crystal	case	functional	remark	result
SiGe:S (F-43m, N_S = 7.3×10²⁰ cm⁻³, 3.12% of Si sites)	ordered alloy phase, neutral dopant superlattice, r2SCAN cell parameters of the undoped host, -43m symmetry at the dopant, SOC excluded	HSE06 on r²SCAN geometries	not checked against measurements	computed undoped host band gap 1.091 eV
InAs:Y (F-43m, N_Y = 5.6×10²⁰ cm⁻³, 3.12% of In sites)	periodic impurity array (q = 0), undoped r2SCAN+rVV10 latt. params., w/o SOC	LAK on r²SCAN geometries	not checked against measurements	computed undoped host band gap 0.588 eV; energy separation of filled and empty bands in the doped crystal at the calculated k-points 0.729 eV